| compound | symmetry | case | theory | remark | result |
|---|---|---|---|---|---|
| Ge4Se9 | Pca21, No. 29 | bromine atom occupying a selenium lattice site, Wyckoff position 4a at (0.15, 0.34, 0.48), chemical potentials most favourable to the defect | r2SCAN+rVV10 with HSE06 band edges | - | formation energy with Fermi level at valence band top (charge +1) 0.44 eV; formation energy with Fermi level at valence band top (charge 0) 1.70 eV; formation energy with Fermi level at valence band top (charge -1) 2.96 eV |
| Sc3C | R-3m, No. 166 | (01-12) surface plane, top layer Sc, then ScC | r2SCAN | - | outer atoms move out from slab middle (Sc) -0.18 Å |
| YAl7N8 | Cm, No. 8 | vacant nitrogen site, site 2a: 0.7 0 0.01 | HSE06 | further charges may be stable | transition level above valence band (0/-1) 4.06 eV; transition level below conduction band (0/-1) 0.47 eV |
| Ca6ZrSe8 | Fm-3m, No. 225 | (110) surface plane, top layer half a layer of Se, then half a layer of Ca, half a layer of Se and Ca2ZrSe4 | r2SCAN+rVV10 | - | filled surface states above valence top 0.29 eV; tensile surface stress averaged over directions 0.3 N/m |
| β-TeO3 | - | vacant oxygen site | r2SCAN with HSE06 band edges | - | unpaired electrons (charge +2) 0.00; unpaired electrons (charge +1) 1; unpaired electrons (charge 0) 0.00; unpaired electrons (charge -1) 1 |
| MgPdPt2O6 | Cmmm, No. 65 | hydrogen interstitial defect | HSE06 | further charges may be stable | transition level above valence band (+1/0) 1.93 eV; transition level below conduction band (+1/0) 0.24 eV |
| ordered GeSe0.25S0.75 | P-1, No. 2 | sulfur self-interstitial | r2SCAN+rVV10 with HSE06 band edges | further charges may be stable | transition level above valence band (+2/+1) 0.08 eV; transition level below conduction band (+2/+1) 1.55 eV; transition level above valence band (+1/0) 0.21 eV; transition level below conduction band (+1/0) 1.42 eV; transition level above valence band (0/-2) 0.99 eV; transition level below conduction band (0/-2) 0.65 eV |
| ZnIn2TeSe3 | P1 | N on Se's site, site 1a at 0.39 0.92 0.26 | DD-RSH-CAM | further charges may be stable | transition level above valence band (0/-1) 1.03 eV; transition level below conduction band (0/-1) 0.95 eV |
| stannite Ag2CdGeSe4 | I-42m, No. 121 | hole self-trapping | r2SCAN+rVV10 | no self-trapped carrier was found | trapping energy 0.00 eV |
| ordered Mg0.2Zn0.8S | P3m1, No. 156 | aluminum atom occupying a magnesium lattice site, Wyckoff position 1a at (0, 0, 0.2), chemical potentials most favourable to the defect | r2SCAN with HSE06 band edges | - | formation energy with Fermi level at valence band top (charge +1) -2.25 eV; formation energy with Fermi level at valence band top (charge 0) 1.15 eV; formation energy with Fermi level at valence band top (charge -1) 5.08 eV |
| Bi3(TeO6)(BO3) | P63, No. 173 | oxygen self-interstitial, at the defect's most favorable μ limit | r2SCAN with HSE06 band edges | - | formation energy with Fermi level at valence band top (charge +2) 1.04 eV; formation energy with Fermi level at valence band top (charge +1) 1.77 eV; formation energy with Fermi level at valence band top (charge 0) 2.50 eV; formation energy with Fermi level at valence band top (charge -1) 4.39 eV; formation energy with Fermi level at valence band top (charge -2) 5.99 eV |
| Sr2(CN2)Cl2 | C2/m, No. 12 | lithium atom occupying a strontium lattice site | r2SCAN with HSE06 band edges | further charges may be stable | unpaired electrons (charge 0) 1; unpaired electrons (charge -1) 0.00 |